Within r2SCAN+rVV10//rev-vdW-DF2, the reaction Ir(acac)* + O* → Ir* + CH3C(O)2CHC(CH3)O* on Ir(111) (acac: acetylacetonate) (remark: the same calculation in rev-vdW-DF2 missed its lab check; the saddle is only one stage's, and another may be higher; DFT didn't follow the whole path) is found to have a reaction barrier referenced to the separately adsorbed reactants of 1.87 eV. the conversion of adsorbed CH2CHCH2O and adsorbed oxygen into adsorbed CHCHCH2O and adsorbed OH on Co(0001) was studied in rev-vdW-DF2 (remark: this method missed its lab check), where its reaction barrier referenced to the separately adsorbed reactants equals 1.22 eV. the reaction WBr5* + H* → WBr4* + HBr* on Si-terminated tetragonal WSi2(112) was studied in RPBE//rev-vdW-DF2, where its reaction barrier referenced to the separately adsorbed reactants equals 2.02 eV. the conversion of adsorbed CH3NCH2 and adsorbed oxygen into adsorbed CH3NCH and adsorbed OH on Mo(111) was studied in RPBE//rev-vdW-DF2, where its reaction barrier referenced to the separately adsorbed reactants equals 0.87 eV. Within RPBE//rev-vdW-DF2, the conversion of adsorbed CH3C(C)C(CH3)O and adsorbed oxygen into adsorbed CH3C(C)C(CH2)O and adsorbed OH on Ru(0001) (remark: the barrier may be too low, as DFT didn't follow the whole path) is found to have a reaction barrier referenced to the separately adsorbed reactants of 1.46 eV. the reaction NiH(tmeda)Cl* + H* → Ni(tmeda)Cl* + H2* on Al/Ni-terminated NiAl(110) (tmeda: tetramethylethylenediamine) was studied in rev-vdW-DF2 (remark: this method missed its lab check; only an estimate, as no saddle converged; further bonds break past the saddle), where its reaction barrier referenced to the separately adsorbed reactants equals 1.09 eV. the conversion of adsorbed CH3C(O)O and adsorbed oxygen into adsorbed CH2C(O)O and adsorbed OH on Rh(211) was studied in RPBE//rev-vdW-DF2, where its reaction barrier referenced to the separately adsorbed reactants equals 2.14 eV. the reaction AlH(CH3)2* + RuF5* → AlH(CH3)2F* + RuF4* on Al-terminated RuAl(100) was studied in RPBE//rev-vdW-DF2, where its reaction barrier referenced to the separately adsorbed reactants equals 0.62 eV. Within optB88-vdW//rev-vdW-DF2, the surface reaction TaBr5* + AlI2* ⟶ TaBr4* + AlBrI2* on the Al-terminated Al3Ta(110) slab (remark: the same calculation in rev-vdW-DF2 missed its lab check; close to its periodic image, so may depend on the cell's size; the top lies below the separated reactants or products) is found to have a reaction barrier referenced to the separately adsorbed reactants of -0.02 eV. Within RPBE//rev-vdW-DF2, the conversion of adsorbed CH2CHCH and adsorbed oxygen into adsorbed CH2CCH and adsorbed OH on Cu(111) is found to have a reaction barrier referenced to the separately adsorbed reactants of 1.08 eV. Si2H6_ads + F_ads → SiH3SiH2_ads + HF_ads over MnP-type RhSi(011) with Si termination (cell axes b < a < c) was studied in r2SCAN+rVV10//rev-vdW-DF2 (remark: the same calculation in rev-vdW-DF2 missed its lab check; the barrier may be far too high, as the path may not begin at the reactant's lowest pose; probably too high; only an estimate, as no saddle converged), where its reaction barrier referenced to the separately adsorbed reactants equals 1.18 eV. Within r2SCAN+rVV10//rev-vdW-DF2, the conversion of adsorbed N2H4 and adsorbed oxygen into adsorbed NH2NH and adsorbed OH on W(110) (remark: the same calculation in rev-vdW-DF2 missed its lab check; the barrier may be too low, as DFT didn't follow the whole path) is found to have a reaction barrier referenced to the separately adsorbed reactants of 0.66 eV.